Computed values

AM05+SOC run on Li3Hf2ZrSe6 in P-31m finished: electronic DOS in a window of about ±0.4 eV centered on the Fermi energy = 0.390 states/eV per atom
r2SCAN run on Sc3Ti3Ru2Al4 in I4/mmm finished: electronic DOS in a window of about ±0.4 eV centered on the Fermi energy = 0.729 states/eV per atom, maximum phonon frequency at Γ (simulation cell) = 362.1 cm-1, ΔE_mix vs. P4/mmm Sc3RuAl2 and P4/mmm Ti3RuAl2 = 26.45 meV per atom
optB86b-vdW run on V2Cu5Pd in C222 (remark: not the ground state) finished: electronic DOS in a window of about ±0.4 eV centered on the Fermi energy = 0.959 states/eV per atom, spin polarisation in the vicinity of the Fermi level = 40.54 %, largest on-site spin moment = 1.405 μB
HISS run on Mo3PtS7Te in P3m1 finished: electronic DOS in a window of about ±0.4 eV centered on the Fermi energy = 0.155 states/eV per atom